r2SCAN + T-matrix gives As on O's site in wurtzite ZnO (P63mc) (charge -1) (remark: not checked against measurements; the defect's scattering is probably a little low; a charged defect's resonance can depend on the cell's size) a lowest resonance frequency of phonon scattering from scattering phase shifts, sharp and broad resonances alike of 2.1 THz.

harmonic transition-state theory on optB88-vdW//rev-vdW-DF2 gives NH3* → NH2* + H* on Ir(211) already carrying 9.1 × 10¹⁴ NH/cm² (lateral cell area: 1.09 nm²) (remark: the same calculation in rev-vdW-DF2 missed its lab check on clean surfaces' barriers) a log10 k_f(200 °C) in s⁻¹ of -0.6, a log10 k_f(300 °C) in s⁻¹ of 1.7, a log10 k_f(400 °C) in s⁻¹ of 3.4 and a log10(s_r) at 300 °C, with s_r the reactive sticking coefficient without blocking by the layer of -7.1.